DFT (r2SCAN) predicts that hexagonal Sc$_2$SnN [P6$_3$/mmc, No. 194] has a crystal density of 5.46 g/cc, an energy above the lowest-energy combination of other phases of 30 meV/atom, a cohesive energy E$_c$ of 5.43 eV/atom and a N(E$_F$) of 0.29 per eV per atom.